Computed values

The band of the S-H stretch of weakly hydrogen-bonded SH bonded to Mo (one mode per cell) at the reacting site after the step O-MoOCl3* + H2S → O-MoOCl2(SH)* + HCl (earlier: MoOCl4 binds at O-H and loses Cl as HCl) on α-cristobalite SiO$_{2}$(101) surface with 4.9 single silanol groups per nm² (1.6 nm² supercell) was studied in r2SCAN+rVV10 (remark: such values missed their lab check in r2SCAN+rVV10; the product may have lower forms), where its ω$_{harm}$ equals 2625 cm-1 and its harmonic wavenumber with deuterium substituted for hydrogen equals 1884 cm-1.